First-principles data

## Bi2STe2 in R3m
revPBE+D3(BJ) results
hole mass (harmonic mean over directions): 0.095 m_e

## AuScCl4 in C2/m
PBE+D3(BJ) results
volume: 26.0 Å³ per atom